DFT results

With DFT (r2SCAN), we obtain for Hf₂SnBa₃O₉ (space group P4/mmm, No. 123) (at 1.5 GPa) a lattice constant a of 4.148 Å, a lattice parameter c of 12.39 Å, a density of 8.035 g/cm^3, a mean nearest-neighbor separation of 2.238 Å and an average nearest-neighbor distance at the 12-coordinate Ba site of 2.929 Å.
With DFT (LDA), we obtain for Ni3Co4Al (space group P4/mmm) (on the lattice of Ti3Co4Al) a density of states within about 0.2 eV of the Fermi energy of 1.994 states/eV per atom, a spin polarization near EF of -77.71 % and a largest atomic spin magnetic moment of 1.454 μ_B.